DFT results

- PdInGaTe3 [P3m1]: isotropic Eliashberg theory in r2SCAN T_c (iso. Eliashberg, r2SCAN) 4.4 K
- TiBe2B2 [P-3m1]: isotropic Eliashberg theory in r2SCAN T_c (iso. Eliashberg, r2SCAN) 6.7 K
- Ac3Ir [P-3m1]: isotropic Eliashberg theory in r2SCAN T_c (iso. Eliashberg, r2SCAN) 1.6 K
- L12 Pt3Zn [Pm-3m]: isotropic Eliashberg theory in r2SCAN T_c (iso. Eliashberg, r2SCAN) 1.4 K
- Ru2BeSi [Fm-3m]: isotropic Eliashberg theory in r2SCAN T_c (iso. Eliashberg, r2SCAN) 0.9 K
- KNb2B2O2 [R-3m]: isotropic Eliashberg theory in r2SCAN T_c (iso. Eliashberg, r2SCAN) 0.1 K
- Mg3Ti2B10 [P6/mmm]: isotropic Eliashberg theory in r2SCAN T_c (iso. Eliashberg, r2SCAN) 1.9 K
- LuRh2 Laves phase: isotropic Eliashberg theory in r2SCAN T_c (iso. Eliashberg, r2SCAN) 0.0 K; vs experimental value: superconducting temperature = 1.27 K (C15)
- BaCd2Ge2 [I4/mmm]: isotropic Eliashberg theory in r2SCAN T_c (iso. Eliashberg, r2SCAN) 0.1 K
- SrAcTl2 [Amm2]: isotropic Eliashberg theory in r2SCAN T_c (iso. Eliashberg, r2SCAN) 0.6 K
- Zr3TcOs2 [P-3m1]: isotropic Eliashberg theory in r2SCAN T_c (iso. Eliashberg, r2SCAN) 0.0 K
- Be [P-3m1]: isotropic Eliashberg theory in r2SCAN T_c (iso. Eliashberg, r2SCAN) 0.0 K; vs experimental value: Be (P63/mmc): superconducting temperature = 0.026 K (crystalline state)